{"formula": "Zn on the Si site at the (110) twin boundary in MnP-type NiSi", "case": "1.47 at/nm² of solute", "xc": "DFT (PBEsol)", "remark": "not checked against measurements", "ΔE_seg, most stable site, referenced to the like site in bulk NiSi (negative for binding) [eV]": -0.34}